Q: What does PBEsol ΔSCF on r2SCAN+rVV10 geometries give for a surface Mo atom (bonded to 10 Mo, and to W and Cl of the adsorbate; level with the adsorbate-free surface's top heavy atom) beside reacted WCl6 (split into Cl2W (on Mo) and 4 × Cl (on Mo)) on clean Mo(110) (coverage 0.89 per nm²) (remark: its lab check passed, but had no case like this; other products may be lower)?
A: The core-level Mo 3d5/2 binding energy (from the Fermi level, calibrated to one measured line) is 227.72 eV and the core-level Mo 3d5/2 binding-energy shift (relative to the substrate's own line) is -0.17 eV.

Q: What does RPBE ΔSCF on r2SCAN+rVV10 geometries give for a Mo atom (bonded to 4 N) of intact adsorbed Mo(NtBu)2(NMe2)2 on bare Cu(111) (coverage 0.67 per nm²) (remark: its lab check passed, but had no case like this; its calibration, in a metal, may not carry over; less sure for a transition metal in a compound)?
A: The core-level Mo 3d5/2 binding energy (from the Fermi level, calibrated to one measured line) is 229.67 eV.

Task: estimate the PBEsol ΔSCF on r2SCAN+rVV10 geometries result for a Mo atom (in ClMoO2; bonded to 2 O and Cl, and to Ge of the surface) of the adsorbed product of the step Ge-H* + MoO2Cl2 → Ge-MoO2Cl* + HCl on hydrogen-terminated germanium (111) with one hydrogen atom on each outermost germanium atom (coverage 0.80 per nm²) (remark: its lab check passed, but had no case like this; its calibration, in a metal, may not carry over; the product may have lower forms; less sure, as electrons probably drifted into a level that the hole pulls down; less sure for a transition metal in a compound).
Answer: core-level Mo 3d5/2 binding energy (from the vacuum level of the adsorbate-free surface, calibrated to one measured line) 235.03 eV

Task: estimate the PBEsol ΔSCF on r2SCAN+rVV10 geometries result for a Mo atom (in ClMo; bonded to Cl, and to 3 Ta of the surface) of reacted MoO2Cl2 (split into ClMo (on Ta), 2 × O (on Ta) and Cl (on Ta)) on bare θ-TaN(0001), ending in Ta (coverage 1.12 per nm²) (remark: its lab check passed, but had no case like this; the surface is metastable, as it has a lower form; its calibration, in a metal, may not carry over; other products may be lower; less sure for a transition metal in a compound).
Answer: core-level Mo 3d5/2 binding energy (from the Fermi level, calibrated to one measured line) 227.02 eV

Q: What does RPBE ΔSCF on r2SCAN+rVV10 geometries give for a Mo atom (bonded to 6 C) of intact adsorbed Mo(CO)6 on clean Pt(111) (coverage 0.94 per nm²) (remark: its lab check passed, but had no case like this; its calibration, in a metal, may not carry over; at best metastable, as a reacted form is lower; less sure for a transition metal in a compound)?
A: The core-level Mo 3d5/2 binding energy (from the Fermi level, calibrated to one measured line) is 227.86 eV.

Task: estimate the r2SCAN ΔSCF on r2SCAN+rVV10 geometries result for a Mo atom (in ClMoO2; bonded to 2 O and Cl, and to O of the surface) of reacted MoO2Cl2 (split into ClMoO2 (on O and Y) and Cl (on Y)) on fluorinated bixbyite Y2O3(111), with 3.1 bridging F per nm² (coverage 0.52 per nm²) (remark: its lab check passed, but had no case like this; its calibration, in a metal, may not carry over; other products may be lower; less sure, as electrons probably drifted into a level that the hole pulls down; functionals disagree widely; less sure for a transition metal in a compound).
Answer: core-level Mo 3d5/2 binding energy (from the vacuum level of the adsorbate-free surface, calibrated to one measured line) 237.33 eV